When the reaction Nb-O + NH3 → Nb-NH2 + H-O of one molecule with one Nb-O bond in Nb$_2$O$_5$ (amorphous) (at a typical Nb–O–Nb linkage of 110°, breaking bond 2.05 Å, target Nb bonded to 7 O, leaving O to 2 Nb) is calculated with transition-state theory on r2SCAN+rVV10 (remark: not checked against measurements; a learned potential made the glass; other bonds change too; the search is unsure in glasses with a metal; includes the molecule's move from another atom, where it may react more easily; the attacked bond doesn't fully break; no tunnelling or back reaction), the log10(k/s⁻¹) at 400 °C, with the molecule already next to the bond is -2.1 and the log10(k/s⁻¹) at 900 °C, with the molecule already next to the bond is 4.1.

When diffusion of subsurface H toward the Cu(100) surface (10.2 H atoms per nm² adsorbed (6 per cell), weakest-bound atom only, from its most stable site no deeper than 2.15 Å to the most stable adsorption site, remaining H left on the surface, over-the-barrier only) is calculated with BEEF-vdW + harmonic transition-state theory on rescaled rev-vdW-DF2 geometries and vibrations (remark: not checked against measurements; a host atom moved far off its site; metastable, as a structure with another adatom moved lies lower; rough, as the saddle is mainly a motion of other atoms; the saddle leads to a state with another adatom moved; almost no barrier, so only a formal rate), the common logarithm of the first-order rate constant (s⁻¹) at 200 °C is 13.0, the common logarithm of the first-order rate constant (s⁻¹) at 300 °C is 13.1 and the common logarithm of the first-order rate constant (s⁻¹) at 400 °C is 13.1.

When H migration toward the Si-terminated (110) face of Mo$_3$Si from below (10.3 H atoms per nm² adsorbed (7 per cell), weakest-bound atom only, from its most stable site no deeper than 2.15 Å to the most stable adsorption site, remaining H left on the surface, over-the-barrier only) is calculated with rev-vdW-DF2 + harmonic transition-state theory (remark: not checked against measurements; a lower route may have been missed), the common logarithm of the first-order rate constant (s⁻¹) at 200 °C is 9.4, the common logarithm of the first-order rate constant (s⁻¹) at 300 °C is 10.1 and the common logarithm of the first-order rate constant (s⁻¹) at 400 °C is 10.6.

We ran rev-vdW-DF2 + harmonic transition-state theory on F diffusion into the Pd(111) surface (the most weakly bound atom of an adsorbed layer of 5.0 F atoms/nm² (3 per cell), with the others left on the surface, from its most stable site on the surface to that 2.15 to 4.3 Å deep) (remark: not checked against measurements; the saddle leads to a state with a displaced host atom) and found that its common logarithm of the first-order rate constant (s⁻¹) at 200 °C is -22.0, its common logarithm of the first-order rate constant (s⁻¹) at 300 °C is -16.0 and its common logarithm of the first-order rate constant (s⁻¹) at 400 °C is -11.7.

When H diffusion into the Al/Ru-terminated RuAl(110) surface (adsorbed hydrogen at 10.5 atoms/nm² (8 per cell), the least strongly bound atom entering from its preferred surface site to the preferred site 0–2.15 Å deep, co-adsorbates left on the surface, classical over-barrier hopping without tunneling) is calculated with rev-vdW-DF2 + harmonic transition-state theory (remark: not checked against measurements), the common logarithm of the first-order rate constant (s⁻¹) at 200 °C is 2.4, the common logarithm of the first-order rate constant (s⁻¹) at 300 °C is 4.3 and the common logarithm of the first-order rate constant (s⁻¹) at 400 °C is 5.6.

When the reaction Si-O + H2S → Si-SH + H-O of one molecule with one Si-O bond in hydrogen-free silicon oxycarbide glass with 9 atomic percent carbon (simulated as Si$_{42}$C$_{10}$O$_{64}$) (for one representative 1.66 Å Si–O bond, attacked Si coordinated by 3 O and 1 C, leaving O by 2 Si, Si–O–Si angle 129°) is calculated with transition-state theory on r2SCAN+rVV10 (remark: not checked against measurements; the glass is a bond-switching model; may be several orders of magnitude too high; rough, as the saddle's unstable mode wasn't resolved; a higher saddle may lie on the way; no tunnelling or back reaction), the log10(k/s⁻¹) at 25 °C, with the molecule already next to the bond is -38.4 and the log₁₀ k$_{eff}$ (effective rate per bond in s⁻¹, equilibrium with 1 bar gas, 25 °C) is -38.7.

We ran transition-state theory on r2SCAN+rVV10 on the reaction Al-O + H2 → Al-H + H-O of one molecule with one Al-O bond in Zr$_2$Al$_2$O$_7$ (amorphous) (one typical bond, r(Al–O) = 1.83 Å, CN(attacked Al) = 5 O, CN(leaving O) = 2 Al + 1 Zr, θ at O = 105°, 152° relative to the bond) (remark: not checked against measurements; a learned potential made the glass; other bonds change too; may be several orders of magnitude too high; the search is unsure in glasses with a metal; no tunnelling or back reaction) and found that its log10(k/s⁻¹) at 25 °C, with the molecule already next to the bond is -11.9 and its log₁₀ k$_{eff}$ (effective rate per bond in s⁻¹, equilibrium with 1 bar gas, 25 °C) is -29.7.

We ran BEEF-vdW + harmonic transition-state theory on rescaled rev-vdW-DF2 geometries and vibrations on H diffusion into the Mo(111) surface (H coverage 1.9 × 10¹⁴ cm⁻², on-surface → subsurface (to 2.15 Å depth), lowest-energy site for each, w/o tunneling) (remark: the same calculation in rev-vdW-DF2 missed its lab check; run without spin, though it may be magnetic) and found that its common logarithm of the first-order rate constant (s⁻¹) at 200 °C is -3.9, its common logarithm of the first-order rate constant (s⁻¹) at 300 °C is -1.0 and its common logarithm of the first-order rate constant (s⁻¹) at 400 °C is 1.1.

We ran RPBE + harmonic transition-state theory on rescaled rev-vdW-DF2 geometries and vibrations on outward diffusion of N at the Si/Ti-terminated Ti5Si3(0001) surface (the most weakly bound atom of an adsorbed layer of 4.2 N atoms/nm² (2 per cell), with the others left on the surface, from its most stable site 2.15 to 4.3 Å deep to that up to 2.15 Å deep) (remark: not checked against measurements) and found that its common logarithm of the first-order rate constant (s⁻¹) at 200 °C is -20.0, its common logarithm of the first-order rate constant (s⁻¹) at 300 °C is -14.3 and its common logarithm of the first-order rate constant (s⁻¹) at 400 °C is -10.2.

We ran r2SCAN+rVV10 + harmonic transition-state theory on rescaled rev-vdW-DF2 geometries and vibrations on outward diffusion of B at the stepped Ru(10-15) surface (1.0 B atoms/nm², from its most stable site up to 2.15 Å deep to that on the surface) (remark: not checked against measurements; the highest saddle may be that of a move along the surface; the saddle leads to a state with a displaced host atom) and found that its common logarithm of the first-order rate constant (s⁻¹) at 200 °C is 5.2, its common logarithm of the first-order rate constant (s⁻¹) at 300 °C is 6.6 and its common logarithm of the first-order rate constant (s⁻¹) at 400 °C is 7.6.

When inward diffusion of N at the Si-terminated ZrSi2(021) surface (axes c < a < b, the most weakly bound atom of an adsorbed layer of 4.9 N atoms/nm² (3 per cell), with the others left on the surface, from its most stable site up to 2.58 Å deep to that 2.58 to 5.16 Å deep) is calculated with RPBE + harmonic transition-state theory on rescaled rev-vdW-DF2 geometries and vibrations (remark: not checked against measurements; a lower route may have been missed), the common logarithm of the first-order rate constant (s⁻¹) at 200 °C is -11.7, the common logarithm of the first-order rate constant (s⁻¹) at 300 °C is -7.4 and the common logarithm of the first-order rate constant (s⁻¹) at 400 °C is -4.3.

We ran RPBE + harmonic transition-state theory on rescaled rev-vdW-DF2 geometries and vibrations on inward C transport at the C54-TiSi$_2$(131) surface terminated by both Si and Ti (axes a < b < c, 1.4 C atoms/nm², from its most stable site up to 2.15 Å deep to that 2.15 to 4.3 Å deep) (remark: not checked against measurements; a host atom moved far off its site) and found that its common logarithm of the first-order rate constant (s⁻¹) at 200 °C is -1.6, its common logarithm of the first-order rate constant (s⁻¹) at 300 °C is 0.9 and its common logarithm of the first-order rate constant (s⁻¹) at 400 °C is 2.7.